Calculated properties

HSE06 run on tetragonal BaPt2As in I-42d finished: theoretical VBM–CBM gap = 0.00 eV
SCAN+rVV10 run on Mg2MnBr6 in P-31m finished: theoretical VBM–CBM gap = 3.21 eV
HSE06 run on Ti4In in Immm, (010) surface, 7.8 Å film finished: theoretical VBM–CBM gap = 0.00 eV
HSE06 run on orthorhombic Cd4HgSeTe4 in Imm2, (100) surface plane, 9.1 Å film finished: theoretical VBM–CBM gap = 1.96 eV